Simulation summary

When UHf$_2$N$_2$ (uranium hafnium nitride) [R$\bar{3}$m] (spin-restricted) is calculated with r²SCAN, the average volume per atom is 15 Å³/atom.